Simulation summary

r2SCAN meta-GGA gives a (151)-oriented surface of Pd5Ta (Cmmm) a work function of 4.70 eV.
r2SCAN meta-GGA predicts that Au2Ag2Pd (P-1) has an enthalpy of formation of -0.10 eV per atom.
an optimally tuned hybrid with spin-orbit coupling gives CsBC2F8 (P21/m) a calculated bandgap of 12.07 eV.
r2SCAN meta-GGA gives In8FeCd7Cs8F48 (Cm) a volumetric mass density of 4.83 g cm⁻³, a formation energy with respect to competing phases of 5 meV/atom and an E_coh of 3.88 eV per atom.
r2SCAN meta-GGA predicts that Rh3Hf5 (P63/mcm) has a volume per atom of 18.7 A^3/atom.
r2SCAN meta-GGA predicts that Bi3FeO6 (Cmc21) has an enthalpy of formation of -1.32 eV per atom.
r2SCAN meta-GGA gives a (103)-oriented surface of Ga4Pd4La3 (Immm) a surface energy per unit area of 1.11 J/m^2.
r2SCAN meta-GGA gives the (0001) surface of Hf5Ge3 (P63/mcm) a surface energy per unit area of 1.92 J/m^2.
r2SCAN meta-GGA predicts that Sc4BSe3 (R-3m) has a K0 of 81 GPa.
r2SCAN meta-GGA gives NdSe2 (P21/c) an enthalpy of formation of -1.89 eV per atom.
HSE06 hybrid DFT gives NbO2 (P21/c) a calculated lowest direct bandgap of 1.57 eV.
the study of a defect (r2SCAN, against HSE06's band edges) predicts that Ni on Mg's site in MgV2O6 (C2/m) has a defect formation energy at mid-gap under the most favorable growth conditions of 0.25 eV and an E_form (lowest-energy defect site, midgap EF, growth conditions favouring the defect) of 0.25 eV.
r2SCAN meta-GGA gives Y2B4C (Pbam) a volumetric mass density of 4.82 g cm⁻³, a formation energy with respect to competing phases of 84 meV/atom, an E_coh of 6.37 eV per atom and a DOS at the Fermi level of 0.20 per eV per atom.
r2SCAN+rVV10 gives Ga3Ti5 (P63/mcm) a magnetic moment of 0.22 μ_B/atom.
r2SCAN meta-GGA predicts that GaAl3O6 (R-3) has an enthalpy of formation of -2.99 eV per atom.
r2SCAN meta-GGA predicts that a (021)-oriented surface of WBa3N4 (Pbca) has a surface energy per unit area of 0.58 J/m^2.
r2SCAN meta-GGA predicts that Al2CoHf (Cmcm) has an enthalpy of formation of -0.52 eV per atom.
G0W0 from r2SCAN, before the exciton predicts that YHfF7 (P21) has a calculated Eg (G0W0, no excitonic correction) of 11.70 eV.
r2SCAN+rVV10 gives Nb2SbO6F (Imma) a volumetric mass density of 5.01 g cm⁻³, a formation energy with respect to competing phases of 180 meV/atom and an E_coh of 5.88 eV per atom.
r2SCAN meta-GGA gives Nb2Se (C2/m) a magnetic moment of 0.00 μ_B/atom.
r2SCAN meta-GGA gives a (10-12)-oriented surface of InSr2Ge3 (P3m1) (remark: perhaps lowered by a distortion) a surface energy per unit area of 0.51 J/m^2.
r2SCAN meta-GGA gives a (010)-oriented surface of WSn3O6 (C2/c) a surface energy per unit area of 0.03 J/m^2.
r2SCAN meta-GGA gives a (110)-oriented surface of Ga3O3N (Imm2) (remark: may be polar) a surface energy per unit area of 1.91 J/m^2.
r2SCAN meta-GGA predicts that a neutral vacant Sc site (Vac_Sc) in wolframite-type TaScO4 (P2/c) (Sc-rich) has a formation energy of 14.54 eV.
r2SCAN meta-GGA gives Ga2PdDy (Cmcm) a volumetric mass density of 9.32 g cm⁻³, a formation energy with respect to competing phases of -26 meV/atom and a DOS at the Fermi level of 0.38 per eV per atom.
r2SCAN meta-GGA gives Ru2Pt (R-3m) an enthalpy of formation of 0.00 eV per atom.
optB86b-vdW predicts that AlSiTe3 (P-31m) has a magnetic moment of 0.00 μ_B/atom.
HSE06 hybrid DFT gives AuErSrSe3 (Cmcm) (remark: 4f levels left out) a calculated lowest direct bandgap of 2.01 eV.
the study of a defect in HSE06 (with r2SCAN+rVV10's lattice and size correction) predicts that a Mn substitutional on In (Mn_In) in InCdPS (R3m) has a defect acceptor charge transition level (CTL) relative to EV from the HSE06 hybrid functional of 0.48 eV and a HSE06 energy separation between the deepest defect level and the nearest band edge of 0.48 eV.
r2SCAN+rVV10 gives Ac3InS6 (Cmc21) a shear modulus G of 21 GPa and an elastic modulus of 57 GPa.
r2SCAN meta-GGA gives HgCo2Gd2 (Cmmm) an E_surf for the lowest-energy termination of the most easily formed face of 0.80 J/m^2 and an electron work function for the energetically most favorable surface orientation and termination of 2.88 eV.
HSEsol gives Zn8Ge8Sb15O (C2) a calculated bandgap of 0.00 eV.